Computed values

crystal & space group & system & functional & result \\
\hline
Au3 Nb1 S2 Se2 & Cmm2, no. 35 & - & r2SCAN meta-GGA & mean electron mass 0.23 m_e \\
K1 O1 Tl1 & C2/m, no. 12 & +1.6% [100] uniaxial strain & HSE06 hybrid DFT & calculated band gap 1.84 eV \\
ordered Mg0.5Zn0.5Pt3 & Fm-3m, no. 225 & - & BEEF-vdW & volume 15.7 Å³/atom \\
As1 Au1 S4 & C2/c, no. 15 & - & r2SCAN meta-GGA & energy of formation 0.00 eV/atom \\